{"formula": "LaPtAuAl5", "sg": "Imm2", "xc": "PET-OMat-S (machine-learned potential)", "bulk elastic modulus [GPa]": 93}
{"formula": "tetragonal Nb2Mo3", "sg": "P4/mmm", "xc": "PBEsol", "bulk elastic modulus [GPa]": 242}
{"formula": "trigonal BaLaAu2Zn2", "sg": "P-3m1", "xc": "PBEsol", "bulk elastic modulus [GPa]": 57}
{"formula": "tetragonal ordered RuGe0.125Si0.875", "sg": "P4/mmm", "xc": "PBEsol", "bulk elastic modulus [GPa]": 270}
{"formula": "rhombohedral PdPt3Te8", "sg": "R-3", "xc": "MACE-MPA-0 (machine-learned potential)", "bulk elastic modulus [GPa]": 70}
{"formula": "Au2C3SeS2", "sg": "P-1", "xc": "PET-OMAD-S (machine-learned potential)", "bulk elastic modulus [GPa]": 23}
{"formula": "Sc4RhGa3", "sg": "P4/mmm", "xc": "PET-OMAD-S (machine-learned potential)", "bulk elastic modulus [GPa]": 92}
{"formula": "HgZnSSe", "sg": "P2221", "xc": "PET-MAD-S 1.6 (machine-learned potential)", "bulk elastic modulus [GPa]": 58}
{"formula": "rhombohedral Ta4Mo3", "sg": "R3m", "xc": "PBEsol", "bulk elastic modulus [GPa]": 238}
{"formula": "Y3PSb2", "sg": "I4/mmm", "xc": "PBEsol", "bulk elastic modulus [GPa]": 71}
{"formula": "monoclinic Mg2Cd4S4TeSe", "sg": "Cm", "xc": "PBEsol", "bulk elastic modulus [GPa]": 54}
{"formula": "KTlAu2Te2", "sg": "P-3m1", "xc": "PBEsol", "bulk elastic modulus [GPa]": 35}
{"formula": "tetragonal BaVNiP2", "sg": "I-4m2", "xc": "PBEsol", "bulk elastic modulus [GPa]": 82}
{"formula": "rhombohedral Zn2In2O5", "sg": "R3m", "xc": "PBEsol", "bulk elastic modulus [GPa]": 147}
{"formula": "cubic Pb2HfNbO6", "sg": "Fm-3m", "xc": "PBEsol", "bulk elastic modulus [GPa]": 188}
{"formula": "trigonal Ti6Pb2O", "sg": "P-3m1", "xc": "MACE-MPA-0 (machine-learned potential)", "bulk elastic modulus [GPa]": 122}
{"formula": "rhombohedral BaSiO3", "sg": "R-3m", "xc": "r2SCAN", "bulk elastic modulus [GPa]": 150}
{"formula": "monoclinic BaSnS3", "sg": "C2/m", "xc": "MACE-MPA-0 (machine-learned potential)", "bulk elastic modulus [GPa]": 27}
{"formula": "hexagonal La6InPbGe", "sg": "P-6", "xc": "PET-OMAD-S (machine-learned potential)", "bulk elastic modulus [GPa]": 41}
{"formula": "orthorhombic Ca2CdAsSb", "sg": "Cmc21", "xc": "PET-OMAD-S (machine-learned potential)", "bulk elastic modulus [GPa]": 41}
{"formula": "cubic ordered Mg0.75Cd0.25S", "sg": "P-43m", "xc": "r2SCAN", "bulk elastic modulus [GPa]": 60}
{"formula": "monoclinic ordered Ca2Sn0.5Ge0.5Te3", "sg": "C2/m", "xc": "HSE06", "bulk elastic modulus [GPa]": 42}
{"formula": "cubic Hg4Po3Te", "sg": "Pm-3m", "xc": "HSE06", "bulk elastic modulus [GPa]": 51}
{"formula": "orthorhombic ordered Hg0.4Zn0.6Se0.8Te0.2", "sg": "Imm2", "xc": "Stillinger-Weber (force field)", "bulk elastic modulus [GPa]": 61}